Ru2GaGe [Fm-3m] by LDA -> density of states within about 0.2 eV of the Fermi level 0.585 states/eV per atom, mean Fermi velocity 5.116 10⁵ m/s
V₃N [P6₃22, No. 182], at the lattice parameters of W₃N by revTPSS -> density of states within about 0.2 eV of the Fermi level 1.031 states/eV per atom
Co₂HfSi₂ [I4/mmm, No. 139], +3.6% [100]/[001] shear strain by HSE06 -> density of states within about 0.2 eV of the Fermi level 0.286 states/eV per atom, energy relative to the unstrained cell 7.151 meV/atom, shear stress 4.922 GPa
Ni4TeS3 [Pm] by rVV10 -> density of states within about 0.2 eV of the Fermi level 0.795 states/eV per atom
Mg₆Pd₂Ga [P3̄m1, No. 164] by r2SCAN+SOC -> density of states within about 0.2 eV of the Fermi level 0.271 states/eV per atom
HfTiSe2Te2 [Pm], on the lattice of HfZrSe2Te2 by rVV10 -> density of states within about 0.2 eV of the Fermi level 0.373 states/eV per atom
MnP-type PtGe [Pnma] by LDA -> density of states within about 0.2 eV of the Fermi level 0.239 states/eV per atom
orthorhombic NiGe, -1% isotropic strain within the (001) plane by r2SCAN -> density of states within about 0.2 eV of the Fermi level 0.320 states/eV per atom, energy relative to the unstrained cell 1.792 meV/atom, mean in-plane stress, positive in tension -2.292 GPa
Li₂PtIn [F4̄3m, No. 216] by LDA -> density of states within about 0.2 eV of the Fermi level 0.345 states/eV per atom, mean Fermi velocity 8.957 10⁵ m/s
Zr₄CdGa [I422, No. 97], ε_[110] = -1%, uniaxial by r2SCAN -> density of states within about 0.2 eV of the Fermi level 1.104 states/eV per atom, energy relative to the unstrained cell 0.697 meV/atom, uniaxial stress, positive in tension -0.745 GPa
YScC [P2/m, No. 10], ε_[010] = +1.6%, uniaxial by AM05 -> density of states within about 0.2 eV of the Fermi level 0.928 states/eV per atom, energy relative to the unstrained cell 2.229 meV/atom, uniaxial stress, positive in tension 2.178 GPa
Ba2CuN2 [I4/mmm], on the lattice of Ca2CuN2 by PBEsol+SOC -> density of states within about 0.2 eV of the Fermi level 0.331 states/eV per atom
TaW₂ [Cmcm, No. 63], at the lattice parameters of TaNb₂ by HSEsol+SOC -> density of states within about 0.2 eV of the Fermi level 0.384 states/eV per atom
SrCaPtAu [F4̄3m, No. 216] by LDA -> density of states within about 0.2 eV of the Fermi level 0.492 states/eV per atom, mean Fermi velocity 6.729 10⁵ m/s
MgAu₄Sn [F4̄3m, No. 216] by HSE06 -> density of states within about 0.2 eV of the Fermi level 0.227 states/eV per atom
Ta3W2Mo [Cmm2] by HSE06 -> density of states within about 0.2 eV of the Fermi level 0.628 states/eV per atom
PdZnIn₄ [P4/mmm, No. 123] by PBEsol -> density of states within about 0.2 eV of the Fermi level 0.369 states/eV per atom, Drude plasma energy (mean over directions) 7.170 eV, Drude plasma energy (in the basal plane) 7.205 eV, Drude plasma energy (along c) 7.098 eV, resistivity times mean free path, ρλ (mean over directions) 11.10 10⁻¹⁶ Ω m², resistivity times mean free path, ρλ (in the basal plane) 11.03 10⁻¹⁶ Ω m²
LaCo₂B₂ [I4/mmm, No. 139], -3% isotropic strain within the (001) plane by BEEF-vdW -> density of states within about 0.2 eV of the Fermi level 0.492 states/eV per atom, Drude plasma energy (mean over directions) 3.811 eV, Drude plasma energy (in the basal plane) 3.579 eV, Drude plasma energy (along c) 4.238 eV, resistivity times mean free path, ρλ (mean over directions) 13.38 10⁻¹⁶ Ω m², resistivity times mean free path, ρλ (in the basal plane) 14.66 10⁻¹⁶ Ω m²
InH₃ [Immm, No. 71] by rev-vdW-DF2 -> density of states within about 0.2 eV of the Fermi level 0.219 states/eV per atom, mean Fermi velocity 4.650 10⁵ m/s
ZrNiCuSi₂ [I4̄m2, No. 119] by r2SCAN -> density of states within about 0.2 eV of the Fermi level 0.261 states/eV per atom, Drude plasma energy (mean over directions) 4.131 eV, Drude plasma energy (in the basal plane) 4.198 eV, Drude plasma energy (along c) 3.992 eV, resistivity times mean free path, ρλ (mean over directions) 17.90 10⁻¹⁶ Ω m², resistivity times mean free path, ρλ (in the basal plane) 17.93 10⁻¹⁶ Ω m²
CaCu2In [P4/mmm] by LDA -> density of states within about 0.2 eV of the Fermi level 0.391 states/eV per atom, mean Fermi velocity 7.444 10⁵ m/s
CdZnPb₂As₄ [I4̄, No. 82] by r2SCAN -> density of states within about 0.2 eV of the Fermi level 0.043 states/eV per atom
CaIrRhO6 [P312], on the lattice of BaIrRhO6 by PBEsol -> density of states within about 0.2 eV of the Fermi level 0.688 states/eV per atom, spin polarisation near the Fermi level 64.57 %, largest spin moment on one atom 0.650 μB
TaNbPd₃ [Cmcm, No. 63], at the lattice parameters of TaNbAu₃ by HSE12s -> density of states within about 0.2 eV of the Fermi level 0.532 states/eV per atom
Zn₂SbTe [Amm2, No. 38] by r2SCAN -> density of states within about 0.2 eV of the Fermi level 0.300 states/eV per atom, mean Fermi velocity 8.917 10⁵ m/s, Drude plasma energy (mean over directions) 5.368 eV, resistivity times mean free path, ρλ (mean over directions) 16.52 10⁻¹⁶ Ω m²
TiRuPdGa [I-4m2], on the lattice of ZrRuPdGa by rSCAN -> density of states within about 0.2 eV of the Fermi level 0.339 states/eV per atom, mean Fermi velocity 5.445 10⁵ m/s
TaNbMo₂P₄ [Amm2, No. 38] by AM05 -> density of states within about 0.2 eV of the Fermi level 0.442 states/eV per atom
ScAgZnSn [Pmmm] by WC -> density of states within about 0.2 eV of the Fermi level 0.501 states/eV per atom, mean Fermi velocity 6.109 10⁵ m/s
Ti₅WIn₂ [I4/mmm, No. 139] by HSE06 -> density of states within about 0.2 eV of the Fermi level 0.715 states/eV per atom
BaIr2Sb2 [I4/mmm] by LDA -> density of states within about 0.2 eV of the Fermi level 0.516 states/eV per atom
rock-salt CdSe, P = 0.5 GPa by PBEsol -> density of states within about 0.2 eV of the Fermi level 0.315 states/eV per atom, mean Fermi velocity 4.292 10⁵ m/s, shear modulus (Hill average) 30.79 GPa, Young's modulus (Hill average) 81.12 GPa, elastic constant C11 129.0 GPa, elastic constant C12 46.56 GPa [measured: CdSe (P63mc) at ambient pressure: shear modulus = 15 GPa (polycrystal, 298 K), Young's modulus = 50 GPa]
Mo₂N [R3̄m, No. 166], P = 4 GPa by r2SCAN -> density of states within about 0.2 eV of the Fermi level 0.531 states/eV per atom, mean Fermi velocity 4.118 10⁵ m/s